Task: estimate the DFT (r2SCAN) result for GeSi (P2₁) (4/4 SL).
Answer: E_onset (α = 10 μm⁻¹) 1.521 eV, reflectance R at λ = 589 nm 56.70 %, index of refraction n for 589 nm light 6.433, imaginary refractive index (589 nm) 2.046, index of refraction n for 193 nm light 0.909 and imaginary refractive index (193 nm) 2.674

Task: estimate the hybrid DFT (HSE06) result for NaS₂Sc (P3m1).
Answer: E_onset (α = 10 μm⁻¹) 3.700 eV, reflectance R at λ = 589 nm 17.75 %, index of refraction n for 589 nm light 2.456, imaginary refractive index (589 nm) 0.000, index of refraction n for 193 nm light 2.046 and imaginary refractive index (193 nm) 1.701

Task: estimate the HSE12s result for CuS₂Sc (I-42d).
Answer: E_onset (α = 10 μm⁻¹) 3.232 eV, reflectance R at λ = 589 nm 21.79 %, index of refraction n for 589 nm light 2.751, imaginary refractive index (589 nm) 0.000, index of refraction n for 193 nm light 2.495 and imaginary refractive index (193 nm) 1.064

Q: What does hybrid DFT (HSE06) give for Mg₃S₄Zn (P-43m)?
A: The E_onset (α = 10 μm⁻¹) is 5.084 eV, the reflectance R at λ = 589 nm is 12.21 %, the index of refraction n for 589 nm light is 2.074, the imaginary refractive index (589 nm) is 0.000, the index of refraction n for 193 nm light is 2.994 and the imaginary refractive index (193 nm) is 0.851.

Task: estimate the r2SCAN-L result for K₂Na₂PoTe (P4mm) (1/1 SL).
Answer: E_onset (α = 10 μm⁻¹) 3.174 eV, reflectance R at λ = 589 nm 18.44 %, index of refraction n for 589 nm light 2.504, imaginary refractive index (589 nm) 0.041, index of refraction n for 193 nm light 1.212 and imaginary refractive index (193 nm) 1.610

Q: What does mBJ give for CMgZn (P4/nmm) (1/1 SL)?
A: The E_onset (α = 10 μm⁻¹) is 2.987 eV, the reflectance R at λ = 589 nm is 26.59 %, the index of refraction n for 589 nm light is 3.120, the imaginary refractive index (589 nm) is 0.161, the index of refraction n for 193 nm light is 2.368 and the imaginary refractive index (193 nm) is 2.043.

Task: estimate the DFT (PBEsol) result for Ga₂Te₃ (gallium(III) telluride) (I4₁md).
Answer: E_onset (α = 10 μm⁻¹) 2.085 eV, reflectance R at λ = 589 nm 34.94 %, index of refraction n for 589 nm light 3.823, imaginary refractive index (589 nm) 0.494, index of refraction n for 193 nm light 1.300 and imaginary refractive index (193 nm) 2.141

Q: What does DFT (PBEsol) give for KO₂Sc (P6₃/mmc)?
A: The E_onset (α = 10 μm⁻¹) is 4.389 eV, the reflectance R at λ = 589 nm is 12.71 %, the index of refraction n for 589 nm light is 2.108, the imaginary refractive index (589 nm) is 0.000, the index of refraction n for 193 nm light is 2.119 and the imaginary refractive index (193 nm) is 0.606.

Q: What does GW (G0W0 from HSE06) give for PbSe₂ (lead diselenide) (Pnnm)?
A: The E_onset (α = 10 μm⁻¹) is 1.495 eV, the reflectance R at λ = 589 nm is 28.75 %, the index of refraction n for 589 nm light is 3.066, the imaginary refractive index (589 nm) is 0.824, the index of refraction n for 193 nm light is 1.606 and the imaginary refractive index (193 nm) is 2.062.

Task: estimate the CAM-B3LYP result for K₆OSSe (P3m1) (1/1 SL).
Answer: E_onset (α = 10 μm⁻¹) 6.390 eV, reflectance R at λ = 589 nm 6.287 %, index of refraction n for 589 nm light 1.669, imaginary refractive index (589 nm) 0.000, index of refraction n for 193 nm light 2.090 and imaginary refractive index (193 nm) 0.163

Q: What does evGW0@r2SCAN give for Ba2CPNI2 (Cm)?
A: The E_onset (α = 10 μm⁻¹) is 4.769 eV, the reflectance R at λ = 589 nm is 10.48 %, the index of refraction n for 589 nm light is 1.958, the imaginary refractive index (589 nm) is 0.000, the index of refraction n for 193 nm light is 2.232 and the imaginary refractive index (193 nm) is 0.588.

Q: What does evGW0@r2SCAN give for Al₂LaO₆Y (P4/mmm) (1/1 SL) (remark: doubtful: the result may have an error that comes from the set-up or the analysis)?
A: The E_onset (α = 10 μm⁻¹) is 6.570 eV, the index of refraction n for 193 nm light is 2.617 and the imaginary refractive index (193 nm) is 0.066.